DFT results

LiInF4 (space group Pbcn); DFT (r2SCAN); hole mass (along a): 4.3 m_e; hole mass (along c): 16 m_e
BaDy2PdO5 (space group P4/mbm); DFT (r2SCAN); hole mass (in the ab plane): 3.5 m_e; hole mass (along c): 2.5 m_e
OsOBrCl (space group Imm2); r2SCAN+rVV10; hole mass (along b): 0.15 m_e; hole mass (along c): 9.0 m_e; hole mass (along a): 10 m_e
K2Sn(OH)6 (potassium hexahydroxostannate(IV)) (space group R-3); DFT (r2SCAN); hole mass (in the ab plane): 8.8 m_e; hole mass (along c): 4.1 m_e
GaAl2P3 (space group Cc); DFT (r2SCAN); hole mass (at 23° from the normal to the bc plane): 0.55 m_e; hole mass (along b): 0.56 m_e; hole mass (at 23° from c): 0.56 m_e
Rb2SmYSe4 (space group P2/m); r2SCAN+rVV10; hole mass (along b): 0.53 m_e; hole mass (along a): 0.53 m_e; hole mass (normal to the ab plane): 3.3 m_e
Al2O3 (space group C2/c); DFT (r2SCAN); hole mass (at 8° from the normal to the bc plane): 7.8 m_e; hole mass (at 8° from c): 9.7 m_e; hole mass (along b): 11 m_e
Cu2HgI4 (copper tetraiodomercurate) (space group P-42m); r2SCAN+rVV10; hole mass (in the ab plane): 1.1 m_e; hole mass (along c): 1.4 m_e